DFT results

tetragonal PdNiCo4Fe6 (space group I4/mmm)
functional: LDA (VWN)
remark: doubtful: it includes the strain energy of another functional's geometry
E_mix (ref. Fe3Co2Ni and Fe3Co2Pd, both P4/mmm): 5.034 meV/atom